First-principles data

B3LYP run on wurtzite indium(III) antimonide (P6_3mc, No. 186) (remark: doubtful: the run may have ended in a false, metastable or unconverged electronic or spin state) finished: theoretical electronic band gap = 0.48 eV; vs lab value: InSb (zincblende, F-43m): band gap = 0.18 eV (298 K)
PBEsol run on monoclinic RuPdNi2Si4 (Pm, No. 6) finished: mass density = 7.087 g/cm^3, mean nearest-neighbor separation = 2.319 Å, cell length a = 5.517 Å, lattice parameter b = 3.063 Å, c-axis lattice parameter = 6.062 Å, β angle of the conventional unit cell = 90.12 degrees
PBEsol run on monoclinic InAl2AsSb2 (Cm, No. 8) finished: v_L (polycrystal) = 4.415 km s⁻¹, shear sound speed (polycrystalline) = 2.446 km s⁻¹, Debye temperature from elastic constants = 265.6 K
PBEsol run on tetragonal Ag2MnSnS4 (I-42m, No. 121), +1% biaxial strain parallel to (001) finished: total magnetic moment per atom = 0.62 μB/atom
LDA (VWN) run on rhombohedral Ge2InGaTe5 (R3m, No. 160) finished: density of states N(E) averaged over approximately E_F ± 0.2 eV = 0.296 states/eV per atom
SevenNet-0 (machine-learned potential) run on rhombohedral Mg6Sb3As (R-3m, No. 166), P = 4 GPa finished: cell volume per atom = 25.5 A^3/atom
SCAN run on cubic aluminum antimonide finished: direction-averaged hole mass m_h (harmonic mean) = 0.188 m_e; vs lab value: hole mass = 0.4 m_e (mean value)
PBEsol run on monoclinic NiCuAl2 (P2/m, No. 10), +0.5% biaxial strain parallel to (001) finished: cell length a = 4.311 Å, lattice parameter b = 2.724 Å, c-axis lattice parameter = 4.681 Å, mass density = 5.737 g/cm^3, mean nearest-neighbor separation = 2.523 Å, shortest Cu–neighbor distance in the first coordination shell = 2.523 Å
PBEsol run on orthorhombic Ba2AuSbS4 (Pmmm, No. 47), P = 1.5 GPa finished: theoretical electronic band gap = 0.00 eV
HSE06@PBE run on monoclinic Cd4HgS2Te3 (Cm, No. 8), +2% biaxial strain parallel to (100) finished: theoretical lowest direct bandgap = 0.749 eV
MEAM (force field) run on hexagonal NiPt (P-6m2, No. 187) finished: cell volume per atom = 13.2 A^3/atom
GW (G0W0 from PBE) run on rock-salt sodium bromide (Fm-3m, No. 225), P = 4 GPa finished: theoretical lowest direct bandgap = 6.856 eV; vs lab value: NaBr (rock-salt, Fm-3m) at ambient pressure: band gap = 7.5 eV (approximate)